compound	symmetry	method	remark	formation energy from the elements [eV per atom]
orthorhombic BrF<sub>3</sub>Rb<sub>4</sub>	Pmmm, No. 47	DFT-LDA	doubtful: it includes the strain energy of another functional's geometry	-2.51
Li7Ag2	P-31m	DFT-LDA	doubtful: it includes the strain energy of another functional's geometry	-0.10
trigonal Hg<sub>3</sub>S<sub>4</sub>Se<sub>2</sub>Zn<sub>3</sub>	P3m1, No. 156	HSE06 hybrid DFT	-	-0.55
Sc3TiSn2N2	P3m1	vdW-DF3-opt2	-	-1.39
orthorhombic Bi<sub>3</sub>Cu<sub>2</sub>In	Amm2, No. 38	SOGGA	doubtful: it includes the strain energy of another functional's geometry	0.18
cubic CrGeMnV	F-43m, No. 216	r2SCAN meta-GGA	doubtful	-0.16
orthorhombic LaPdSn<sub>2</sub>	Cmcm, No. 63	vdW-DF	doubtful: it includes the strain energy of another functional's geometry	-0.63
Cs₃RbK₂BiAs	P3m1	r2SCAN meta-GGA	-	-0.46
rhombohedral Au<sub>2</sub>CTa<sub>2</sub>	R-3m, No. 166	DFT (PBEsol)	-	-0.40
tetragonal Sn<sub>2</sub>Zr	I4<sub>1</sub>/amd, No. 141	r2SCAN meta-GGA	-	-0.32
MoWIr4Si2	P4/mmm	DFT (PBEsol)	-	-0.45
orthorhombic ordered Sr<sub>2</sub>Sn<sub>0.5</sub>Ge<sub>0.5</sub>O<sub>4</sub>	Cmmm, No. 65	MACE-MPA-0 (machine-learned potential)	-	-2.55